Calculated properties

Within DFT-r2SCAN, triclinic LiZn3InS5 in P1 is found to have a shear modulus μ of 27 GPa and a Young's modulus E of 71 GPa.
hexagonal KCu3Cr6O12 in P-62m was studied in DFT-r2SCAN, where its weighted surface energy γ̄ (Wulff shape) equals 0.66 J/m², its percentage area of the main crystallographic form in the equilibrium habit equals 55 %, its ECS flatness equals 2.55, its elongation of the equilibrium morphology equals 1, its particle sphericity from the Wulff construction equals 0.78 and its formation energy E_f of 5 nm NPs equals -1.888 eV/atom.
Within r2SCAN+rVV10, tetragonal CsCuZnAl4Ge4S12 in I-4 is found to have a density ρ of 3.36 g cm⁻³, a decomposition energy ΔE_d (compound minus competing phases) of 40 meV/atom and a cohesive energy E_c of 4.15 eV/atom.
Within DFT-r2SCAN, rhombohedral MnCo7As24 in R-3 is found to have a density ρ of 6.73 g cm⁻³, a decomposition energy ΔE_d (compound minus competing phases) of 19 meV/atom, a cohesive energy E_c of 3.55 eV/atom and a DOS at the Fermi level of 0.16 per eV per atom.
The (100) surface of HfW2O8 in P213 was studied in DFT-r2SCAN, where its VBM depth below vacuum equals 8.6 eV.
Within DFT-r2SCAN, a (100)-oriented orthorhombic Sr2VO4I surface in Pbcm is found to have a VBM depth below vacuum of 6.6 eV.
tetragonal Sc10Zr5Ru10Ag9Al in I4 was studied in DFT-r2SCAN, where its cell volume per atom equals 18 A^3/atom.
tetragonal CsCa3SiAs in P-421m was studied in DFT-r2SCAN, where its calculated lowest direct bandgap equals 1.26 eV.